{"compound": "CrAu6In", "space_group": "P4/mmm", "system": "FM state", "method": "WC", "remark": "doubtful: it includes the strain energy of another functional's geometry", "enthalpy of formation [eV atom⁻¹]": -0.01}